DFT results

When KNa<sub>2</sub>P (space group R3m, no. 160) is calculated with HLE16 (remark: doubtful), the mean clamped-ion dielectric constant is 4.717 and the directionally averaged long-wavelength refractive index is 2.172.
When Ba3P2O2Se6 (space group P-3m1) is calculated with DFT-r2SCAN, the heat of formation is -1.72 eV per atom.
We ran DFT-PBEsol on Ba<sub>2</sub>AgLiTe<sub>2</sub>F<sub>2</sub> (space group P-4m2, no. 115) and found that its directional harmonic mean hole mass ⟨1/m<sub>h</sub>*⟩⁻¹ is 0.486 m_e, its modulus of rigidity (Hill average) is 22.57 GPa, its Hill Young's modulus E<sub>H</sub> is 57.94 GPa, its c<sub>11</sub> is 86.23 GPa and its c<sub>12</sub> is 24.79 GPa.
We ran PET-OMat-S (machine-learned potential) on Sr3Mg2P4 (space group C2/m) (-1% biaxial strain in the (100) plane) and found that its V/N is 24.3 A^3/atom.
We ran DFT-PBEsol on Ta<sub>2</sub>Cu<sub>3</sub> (space group I4/mmm, no. 139) and found that its heat of formation is 0.12 eV per atom.
We ran DFT-r2SCAN on BaInSn<sub>4</sub> (space group Immm, no. 71) and found that its ρ is 6.489 g/cm^3, its average nearest-neighbour interatomic distance is 3.128 Å, its length of lattice vector a is 4.555 Å, its unit-cell parameter b is 7.411 Å, its unit-cell edge length c is 11.02 Å and its avg. NN distance at the Ba site (14 neighbors) is 3.765 Å.
When PbAl<sub>2</sub>HfO<sub>6</sub> (space group Amm2, no. 38) is calculated with TASK, the photon energy at which the absorption coefficient reaches 10 μm⁻¹ is 5.783 eV, the reflectivity R(λ = 589 nm) is 10.89 %, the real refractive index (589 nm) is 1.985, the 589 nm extinction coefficient is 0.000, the real refractive index (193 nm) is 2.431 and the 193 nm extinction coefficient is 0.716.
When Ru<sub>6</sub>Cd<sub>5</sub>P (space group Immm, no. 71) is calculated with DFT-PBEsol, the V/N is 15.6 A^3/atom.
When ordered Rb<sub>0.5</sub>K<sub>2.5</sub>P (space group P3m1, no. 156) is calculated with HSEsol, the calculated E<sub>g</sub> is 0.77 eV.
When MnCo<sub>4</sub>Ga<sub>5</sub> (space group P4/mmm, no. 123) is calculated with DFT-PBEsol, the length of lattice vector a is 2.799 Å, the unit-cell edge length c is 14.96 Å, the ρ is 9.056 g/cm^3 and the average nearest-neighbour interatomic distance is 2.467 Å.
We ran AM05 on Lu<sub>2</sub>ScInN (space group P4/mmm, no. 123) and found that its mean density of states in a window of roughly ±0.2 eV centred on E<sub>F</sub> is 0.402 states/eV per atom, its modulus of rigidity (Hill average) is 82.86 GPa, its Hill Young's modulus E<sub>H</sub> is 197.4 GPa, its c<sub>11</sub> is 223.8 GPa, its c<sub>12</sub> is 42.33 GPa and its c<sub>13</sub> is 53.02 GPa.
When ordered GaP<sub>0.5</sub>Sb<sub>0.5</sub> (space group P3m1, no. 156) is calculated with WC (remark: doubtful: it includes the strain energy of another functional's geometry), the heat of formation is -0.18 eV per atom.
When Zr<sub>3</sub>Pt (space group Cmcm, no. 63) is calculated with DFT-PBEsol, the calculated E<sub>g</sub> is 0.00 eV.
We ran DFT-PBEsol on SrBi<sub>2</sub>O<sub>6</sub> (space group P-31m, no. 162) and found that its effective mass of electrons is 0.37 m_e.
We ran DFT-PBEsol on Ga<sub>4</sub>GeO<sub>4</sub> (space group Cmc2<sub>1</sub>, no. 36) and found that its effective mass of electrons is 0.18 m_e.
When Pt<sub>3</sub>SSe<sub>3</sub>Te<sub>2</sub> (space group Cm, no. 8) ((001) biaxial strain, ε = +1%) is calculated with DFT-PBEsol, the V/N is 21.1 A^3/atom.